Calculations on HfPdSi (Pnma) with SevenNet-l3i5 (machine-learned potential) yield a formation enthalpy of -1.0 eV atom⁻¹. Calculations on Zn<sub>4</sub>Te<sub>3</sub>S (Cm) (ordered P1 structure with 46% unlike-atom pairs) with PBEsol yield a formation enthalpy of -0.5 eV atom⁻¹.